{"compound": "Li3Ge", "space_group": "R-3m", "method": "r2SCAN", "atomic volume [A^3/atom]": 15.1}
{"compound": "IrPtB", "space_group": "Fddd, orthorhombic", "method": "r2SCAN", "atomic volume [A^3/atom]": 12.9}